Simulation summary

Within DFT (PBE), the (110) surface of Fe3CoB2 (Fmm2) (slab thickness = 3.6 Å) is found to have a density of states within about 0.2 eV of the Fermi level of 0.877 states/eV per atom, a spin polarisation near the Fermi level of -48.53 % and a largest spin moment on one atom of 2.486 μB.

The (110) surface of fluorite-type cobalt disilicide (slab thickness = 9.4 Å) was studied in DFT (PBE), where its density of states within about 0.2 eV of the Fermi level equals 0.562 states/eV per atom.

Within DFT (PBEsol), the (001) surface of manganese disulfide (MnS2) (Fd-3m) (slab thickness = 9.3 Å) is found to have a density of states within about 0.2 eV of the Fermi level of 0.464 states/eV per atom, a spin polarisation near the Fermi level of -5.47 % and a largest spin moment on one atom of 2.625 μB.

orthorhombic NiGe (Pnma) was studied in DFT-LDA, where its density of states within about 0.2 eV of the Fermi level equals 0.291 states/eV per atom.

Within WC, a (001) film of MoCo2B4 (about 12 Å thick, with Ru for the outermost Co) is found to have a density of states within about 0.2 eV of the Fermi level of 0.341 states/eV per atom.

The (0001) surface of dhcp copper (slab thickness = 18.7 Å) was studied in DFT (PBE), where its density of states within about 0.2 eV of the Fermi level equals 0.327 states/eV per atom.

CuAuTe (Cmcm) was studied in DFT (PBEsol), where its density of states within about 0.2 eV of the Fermi level equals 0.228 states/eV per atom.

Within DFT (PBEsol), a (10-10) film of AuCuSb2 (about 11 Å thick, with In for the outermost Sb) (remark: doubtful) is found to have a density of states within about 0.2 eV of the Fermi level of 0.394 states/eV per atom.

Within DFT (PBEsol), the (010) surface of CoPtSi2 (Pmc21) (slab thickness = 17.7 Å) is found to have a density of states within about 0.2 eV of the Fermi level of 0.295 states/eV per atom.

The (001) surface of indium (In) (I4/mmm) (slab thickness = 18.3 Å) was studied in DFT (PBE) (remark: doubtful), where its density of states within about 0.2 eV of the Fermi level equals 0.583 states/eV per atom.

Within PBE+D3(BJ), an ultrathin sheet of niobium diselenide (NbSe2) (P63/mmc) (2-layer slab) is found to have a density of states within about 0.2 eV of the Fermi level of 0.859 states/eV per atom.

The (001) surface of TaB (Fm-3m) (13.8 Å film) was studied in DFT (PBE), where its density of states within about 0.2 eV of the Fermi level equals 0.175 states/eV per atom.

Within DFT (PBEsol), the (111) surface of L12 MnPt3 (Pm-3m) (11.3 Å film) is found to have a density of states within about 0.2 eV of the Fermi level of 0.925 states/eV per atom, a spin polarisation near the Fermi level of 7.29 % and a largest spin moment on one atom of 3.963 μB.

An ultrathin sheet of NbSTe (R3m) (3-layer slab) was studied in PBE+D3(BJ), where its density of states within about 0.2 eV of the Fermi level equals 1.072 states/eV per atom.

Within r2SCAN meta-GGA, the (110) surface of Hf5CN4 (I4/m) (slab thickness = 5.1 Å) is found to have a density of states within about 0.2 eV of the Fermi level of 0.280 states/eV per atom.

Within DFT (PBEsol), the (001) surface of TaNb2C3 (I4/mmm) (6.7 Å film) is found to have a density of states within about 0.2 eV of the Fermi level of 0.381 states/eV per atom.

The (001) surface of Mo (Im-3m) (6.3 Å film) was studied in DFT-LDA, where its density of states within about 0.2 eV of the Fermi level equals 1.445 states/eV per atom.

Within WC, the (100) surface of CoFe (Cmmm) (slab thickness = 8.3 Å) is found to have a density of states within about 0.2 eV of the Fermi level of 1.043 states/eV per atom, a spin polarisation near the Fermi level of -72.30 % and a largest spin moment on one atom of 2.785 μB.

A (001) slab of molybdenum disilicide (MoSi2) (about 8 Å thick, with arsenic in place of the outermost silicon) was studied in rev-vdW-DF2, where its density of states within about 0.2 eV of the Fermi level equals 0.832 states/eV per atom.

Within DFT (PBEsol), the (100) surface of Ni2Cu3 (C2/m) (slab thickness = 7.2 Å) (remark: doubtful) is found to have a density of states within about 0.2 eV of the Fermi level of 1.043 states/eV per atom.

Within DFT-LDA, the (001) surface of AuAg3 (C2/m) (slab thickness = 4.9 Å) is found to have a density of states within about 0.2 eV of the Fermi level of 0.315 states/eV per atom.

Within DFT-LDA, the (100) surface of ZrCuSiAs (P4/nmm) (5.5 Å film) is found to have a density of states within about 0.2 eV of the Fermi level of 0.700 states/eV per atom.

Within PBE+D3(BJ), an ultrathin sheet of HfNbS4 (P2/m) (3-layer slab) (remark: doubtful) is found to have a density of states within about 0.2 eV of the Fermi level of 0.406 states/eV per atom.

The (110) surface of CoPt2Ni (Pmmm) (6.4 Å film) was studied in DFT (PBEsol), where its density of states within about 0.2 eV of the Fermi level equals 1.314 states/eV per atom, its spin polarisation near the Fermi level equals -63.61 % and its largest spin moment on one atom equals 2.003 μB.